{"compound": "YCoRuSi2", "space_group": "I-4m2", "method": "r²SCAN", "unscreened plasma energy of the conduction electrons [eV]": 4.68, "lowest principal unscreened plasma frequency [eV]": 3.99, "first (lowest) plasmon energy [eV]": 17.81, "Q_LSP (−ε′/ε″) at 633 nm": 0.00, "absorptance averaged over the solar spectrum in the opaque limit [%]": 47, "daylight transmittance of a 10 nm film [%]": 32}